- magnesium iridium germanide Mg$_{3}$Ir$_{4}$Ge [Im$\bar{3}$m, no. 229]: PBEsol PBEsol orientation-averaged coefficient of linear thermal expansion α at 300 K in the full quasiharmonic approximation 10.9 ×10⁻⁶ K⁻¹, fraction of the positive expansion contribution compensated by NTE modes (mode Grüneisen parameter γ$_{i}$ < 0) at 300 K, calculated with PBEsol 0.0 %
- orthorhombic WP: PBEsol, fully quasi-harmonic PBEsol orientation-averaged coefficient of linear thermal expansion α at 300 K in the full quasiharmonic approximation 6.6 ×10⁻⁶ K⁻¹
- NaCl-type TbSe: PBEsol PBEsol orientation-averaged coefficient of linear thermal expansion α at 300 K in the full quasiharmonic approximation 13.3 ×10⁻⁶ K⁻¹, degree of compensation of positive thermal expansion by NTE modes at T = 300 K, calculated with PBEsol 0.0 %
- intermetallic TbNiIn$_{2}$ [Cmcm, no. 63]: PBEsol PBEsol orientation-averaged coefficient of linear thermal expansion α at 300 K in the full quasiharmonic approximation 14.4 ×10⁻⁶ K⁻¹, degree of compensation of positive thermal expansion by NTE modes at T = 300 K, calculated with PBEsol 0.0 %
- terbium rhodium silicide TbRhSi$_{3}$ [I4mm, no. 107]: PBEsol PBEsol orientation-averaged coefficient of linear thermal expansion α at 300 K in the full quasiharmonic approximation 9.5 ×10⁻⁶ K⁻¹
- titanium molybdenum carbide TiMoC$_{2}$ [P6$_{3}$/mmc, no. 194]: PBEsol, fully quasi-harmonic PBEsol orientation-averaged coefficient of linear thermal expansion α at 300 K in the full quasiharmonic approximation 4.8 ×10⁻⁶ K⁻¹
- intermetallic Er$_{3}$Tl [Pm$\bar{3}$m, no. 221]: PBEsol PBEsol orientation-averaged coefficient of linear thermal expansion α at 300 K in the full quasiharmonic approximation 15.9 ×10⁻⁶ K⁻¹, degree of compensation of positive thermal expansion by NTE modes at T = 300 K, calculated with PBEsol 0.0 %
- magnesium zinc molybdenum nitride Mg$_{2}$Zn$_{2}$Mo$_{5}$N$_{9}$ [R3m, no. 160]: PBEsol PBEsol orientation-averaged coefficient of linear thermal expansion α at 300 K in the full quasiharmonic approximation 5.9 ×10⁻⁶ K⁻¹, degree of compensation of positive thermal expansion by NTE modes at T = 300 K, calculated with PBEsol 0.0 %
- thallium copper telluride TlCu$_{3}$Te$_{3}$ [Immm, no. 71]: PBEsol PBEsol orientation-averaged coefficient of linear thermal expansion α at 300 K in the full quasiharmonic approximation 30.4 ×10⁻⁶ K⁻¹, degree of compensation of positive thermal expansion by NTE modes at T = 300 K, calculated with PBEsol 0.0 %, adiabatic compression heating coefficient at 300 K calculated with PBEsol 13.1 K/GPa
- erbium aluminum germanide Er$_{2}$AlGe$_{2}$ [P4/mbm, no. 127]: PBEsol PBEsol orientation-averaged coefficient of linear thermal expansion α at 300 K in the full quasiharmonic approximation 15.8 ×10⁻⁶ K⁻¹, degree of compensation of positive thermal expansion by NTE modes at T = 300 K, calculated with PBEsol 0.0 %, mismatch of mean α$_{L}$(300 K) with 21 × 10⁻⁶ K⁻¹ (DFT-PBEsol) 6.5 ×10⁻⁶ K⁻¹
- lutetium manganese boride LuMn$_{2}$B$_{6}$ [Immm, no. 71]: PBEsol PBEsol orientation-averaged coefficient of linear thermal expansion α at 300 K in the full quasiharmonic approximation 5.6 ×10⁻⁶ K⁻¹, degree of compensation of positive thermal expansion by NTE modes at T = 300 K, calculated with PBEsol 3 %
- intermetallic La$_{3}$MgBi$_{5}$ [P6$_{3}$/mcm, no. 193]: PBEsol PBEsol orientation-averaged coefficient of linear thermal expansion α at 300 K in the full quasiharmonic approximation 20.5 ×10⁻⁶ K⁻¹, degree of compensation of positive thermal expansion by NTE modes at T = 300 K, calculated with PBEsol 0.0 %, adiabatic compression heating coefficient at 300 K calculated with PBEsol 11.5 K/GPa
- intermetallic Zr$_{6}$FeAl$_{2}$ [P$\bar{6}$2m, no. 189]: PBEsol, fully quasi-harmonic PBEsol orientation-averaged coefficient of linear thermal expansion α at 300 K in the full quasiharmonic approximation 8.6 ×10⁻⁶ K⁻¹
- Tm2AgIn [P4/mmm]: PBEsol PBEsol orientation-averaged coefficient of linear thermal expansion α at 300 K in the full quasiharmonic approximation 14.2 ×10⁻⁶ K⁻¹
- intermetallic HgTl$_{3}$Bi [R3m, no. 160]: PBEsol PBEsol orientation-averaged coefficient of linear thermal expansion α at 300 K in the full quasiharmonic approximation 50.2 ×10⁻⁶ K⁻¹, degree of compensation of positive thermal expansion by NTE modes at T = 300 K, calculated with PBEsol 0.0 %, adiabatic compression heating coefficient at 300 K calculated with PBEsol 19.9 K/GPa
- CuZn3 [Pnma]: PBEsol PBEsol orientation-averaged coefficient of linear thermal expansion α at 300 K in the full quasiharmonic approximation 24.1 ×10⁻⁶ K⁻¹, fraction of the positive expansion contribution compensated by NTE modes (mode Grüneisen parameter γ$_{i}$ < 0) at 300 K, calculated with PBEsol 0.0 %
- LaRe2Si2 [Imma]: PBEsol, fully quasi-harmonic PBEsol orientation-averaged coefficient of linear thermal expansion α at 300 K in the full quasiharmonic approximation 6.3 ×10⁻⁶ K⁻¹
- protactinium arsenide PaAs [Fm$\bar{3}$m, no. 225]: PBEsol PBEsol orientation-averaged coefficient of linear thermal expansion α at 300 K in the full quasiharmonic approximation 6.4 ×10⁻⁶ K⁻¹, degree of compensation of positive thermal expansion by NTE modes at T = 300 K, calculated with PBEsol 5 %
- WReO6 [Fm-3m]: PBEsol PBEsol orientation-averaged coefficient of linear thermal expansion α at 300 K in the full quasiharmonic approximation 0.8 ×10⁻⁶ K⁻¹, degree of compensation of positive thermal expansion by NTE modes at T = 300 K, calculated with PBEsol 75 %, (∂P/∂T)_V (300–1000 K, PBEsol) 1.40 MPa/K
- antiperovskite Sm₃SnC: PBEsol, fully quasi-harmonic PBEsol orientation-averaged coefficient of linear thermal expansion α at 300 K in the full quasiharmonic approximation 7.9 ×10⁻⁶ K⁻¹
- Nb$_{2}$TiGeC$_{2}$ [P6$_{3}$/mmc, no. 194]: PBEsol PBEsol orientation-averaged coefficient of linear thermal expansion α at 300 K in the full quasiharmonic approximation 7.0 ×10⁻⁶ K⁻¹, degree of compensation of positive thermal expansion by NTE modes at T = 300 K, calculated with PBEsol 0.0 %
- CsCl-type YTl [Pm-3m]: PBEsol PBEsol orientation-averaged coefficient of linear thermal expansion α at 300 K in the full quasiharmonic approximation 17.7 ×10⁻⁶ K⁻¹, degree of compensation of positive thermal expansion by NTE modes at T = 300 K, calculated with PBEsol 0.0 %, mismatch of mean α$_{L}$(300 K) with 21 × 10⁻⁶ K⁻¹ (DFT-PBEsol) 4.9 ×10⁻⁶ K⁻¹
- Ni5Ga3 [Cmmm]: PBEsol PBEsol orientation-averaged coefficient of linear thermal expansion α at 300 K in the full quasiharmonic approximation 13.6 ×10⁻⁶ K⁻¹, degree of compensation of positive thermal expansion by NTE modes at T = 300 K, calculated with PBEsol 0.0 %, PBEsol product Bα_L² of the 0 K bulk modulus and the squared mean linear expansivity at 300 K 29.6 J/(m³ K²)
- CuSi$_{2}$P$_{3}$ [Imm2, no. 44]: PBEsol, fully quasi-harmonic PBEsol orientation-averaged coefficient of linear thermal expansion α at 300 K in the full quasiharmonic approximation 4.4 ×10⁻⁶ K⁻¹
- calcium lanthanum aluminum oxide CaLaAlO$_{4}$ [I4mm, no. 107]: PBEsol, fully quasi-harmonic PBEsol orientation-averaged coefficient of linear thermal expansion α at 300 K in the full quasiharmonic approximation 12.9 ×10⁻⁶ K⁻¹
- CaDyReH6 [F-43m]: PBEsol, fully quasi-harmonic PBEsol orientation-averaged coefficient of linear thermal expansion α at 300 K in the full quasiharmonic approximation 17.1 ×10⁻⁶ K⁻¹
- Ni$_{3}$Si$_{7}$P$_{10}$ [C2, no. 5]: PBEsol PBEsol orientation-averaged coefficient of linear thermal expansion α at 300 K in the full quasiharmonic approximation 3.4 ×10⁻⁶ K⁻¹, degree of compensation of positive thermal expansion by NTE modes at T = 300 K, calculated with PBEsol 39 %
- Nb5B3C [Cmcm]: PBEsol PBEsol orientation-averaged coefficient of linear thermal expansion α at 300 K in the full quasiharmonic approximation 5.2 ×10⁻⁶ K⁻¹
- SrAlSi [P-6m2]: PBEsol PBEsol orientation-averaged coefficient of linear thermal expansion α at 300 K in the full quasiharmonic approximation 15.0 ×10⁻⁶ K⁻¹, degree of compensation of positive thermal expansion by NTE modes at T = 300 K, calculated with PBEsol 0.0 %
- rubidium sodium oxide RbNaO [P4/nmm, no. 129]: PBEsol, fully quasi-harmonic PBEsol orientation-averaged coefficient of linear thermal expansion α at 300 K in the full quasiharmonic approximation 53.2 ×10⁻⁶ K⁻¹
- magnesium scandium sulfide MgSc$_{2}$S$_{4}$ [Fd$\bar{3}$m, no. 227]: PBEsol PBEsol orientation-averaged coefficient of linear thermal expansion α at 300 K in the full quasiharmonic approximation 7.4 ×10⁻⁶ K⁻¹, degree of compensation of positive thermal expansion by NTE modes at T = 300 K, calculated with PBEsol 17 %
- NbSiAs [P4/nmm]: PBEsol, fully quasi-harmonic PBEsol orientation-averaged coefficient of linear thermal expansion α at 300 K in the full quasiharmonic approximation 7.5 ×10⁻⁶ K⁻¹